DFT results

RPBE-D3//r2SCAN+rVV10 gives acetic acid adsorbed on fluorinated monoclinic HfO2(001), with 7.6 bridging F per nm² (undissociated, 0.95 molecules/nm²) (remark: not checked against measurements; one of several forms of this termination; the surface is metastable, as it has a lower form) an adsorption energy (negative if bound) of -1.24 eV.